Calculations on a surface As atom (bonded to 3 Ga, and to Al of the adsorbate; 0.1 Å below the adsorbate-free surface's top heavy atom; one of 2 alike) beside the adsorbed product of the step AlMe3 → AlMe2* + Me* on bare GaAs(110) (coverage 0.74 per nm²) with HSE06 ΔSCF on r²SCAN+rVV10 geometries (remark: its lab check passed, but had no case like this; its calibration, in a metal, may not carry over; the product may have lower forms) yield a BE(As 3d5/2) relative to E_vac of the surface prior to adsorption (single-line experimental calibration) of 45.66 eV.